Calculated properties

(11-21)-oriented Al2CaCu3 surface in P6/mmm, #191
functional: DFT-r2SCAN
work function Φ: 3.82 eV

(031)-oriented HfReTa surface in Imma, #74
functional: DFT-r2SCAN
work function Φ: 3.64 eV

(11-22)-oriented In3SiZr5 surface in P6_3/mcm, #193
functional: r²SCAN+rVV10
work function Φ: 4.01 eV

(221)-oriented AuCu3-type Ga3Sc surface
functional: DFT-r2SCAN
work function Φ: 4.03 eV

(10-2)-oriented ReTa6W3 surface in P2_1/m, #11
functional: DFT-r2SCAN
work function Φ: 4.83 eV

(001)-oriented Pt3Sn2 surface in Pnma, #62
functional: DFT-r2SCAN
work function Φ: 4.87 eV

(111)-oriented AlFe5Mn2 surface in P4/mmm, #123
functional: DFT-r2SCAN
work function Φ: 4.26 eV

(0001)-oriented AlRuSc surface in P-6m2, #187
functional: DFT-r2SCAN
work function Φ: 3.98 eV

(310)-oriented Ge2Sc3 surface in P4/mbm, #127
functional: DFT-r2SCAN
work function Φ: 3.69 eV

(100)-oriented CdGa3Sr surface in I-4m2, #119
functional: DFT-r2SCAN
work function Φ: 3.72 eV

(100)-oriented AgS32Y16Zn7 surface in P-43m, #215
functional: DFT-r2SCAN
work function Φ: 5.79 eV

(10-10)-oriented Hf2Ni3Si surface in P6_3/mmc, #194, spin polarization neglected
functional: DFT-r2SCAN
work function Φ: 3.94 eV

(10-1)-oriented MoNb2Ti3 surface in P2_1/m, #11
functional: DFT-r2SCAN
work function Φ: 4.52 eV

(010)-oriented NiTaV surface in Amm2, #38, spin polarization neglected
functional: DFT-r2SCAN
work function Φ: 4.22 eV

(102)-oriented AgBa2Zn3 surface in Fmmm, #69
functional: DFT-r2SCAN
work function Φ: 2.53 eV

(0001)-oriented Cu2Ni surface in P-3m1, #164
functional: DFT-r2SCAN
work function Φ: 4.94 eV

YScAl in Cmcm, (021) surface
functional: DFT-r2SCAN
work function Φ: 2.86 eV

Hf3Ge2 in P4/mbm, (310) surface
functional: DFT-PBEsol
work function Φ: 3.98 eV

CaCo2Ge2 in I4/mmm, (105) surface
functional: DFT-r2SCAN
work function Φ: 3.63 eV

(401)-oriented Ge2Si2Ti5 surface in Cmce, #64
functional: DFT-r2SCAN
work function Φ: 4.36 eV

(3-2-12)-oriented Pt4Zr3 surface in R-3, #148
functional: DFT-r2SCAN
work function Φ: 4.14 eV

(10-11)-oriented N2NbZr surface in P6_3/mmc, #194
functional: DFT-r2SCAN
work function Φ: 2.92 eV

(10-11)-oriented CrNbSi surface in P-62m, #189
functional: DFT-r2SCAN
work function Φ: 3.79 eV

Ni3Pt4Ga in I4/mmm, (116) surface
functional: DFT-r2SCAN
work function Φ: 4.79 eV